Simulation summary

At the r2SCAN meta-GGA level, HfZrGeTiO8 (I-4) (remark: doubtful: it includes the strain energy of another functional's geometry) shows a mixing energy relative to HfZr2TiO8 and HfGe2TiO8 in the I-4 structure of -50.57 meV per atom.